Computed values

- barium strontium beryllium oxide Ba2Sr2BeO5 [Cmcm, #63]: r2SCAN calculated density 5.23 g/cm^3, energy relative to the most stable decomposition products 81 meV per atom, cohesion energy 5.40 eV/atom
- CsBa3PbBi intermetallic [Pmc21, #26], (010)-oriented surface: r²SCAN+rVV10 surface formation energy 0.36 J m⁻²
- MgZn3S4 [C2]: r2SCAN calculated density 4.03 g/cm^3, energy relative to the most stable decomposition products 172 meV per atom, cohesion energy 3.23 eV/atom
- ZnAl2Te4 [I-4]: r²SCAN+rVV10 K0 37 GPa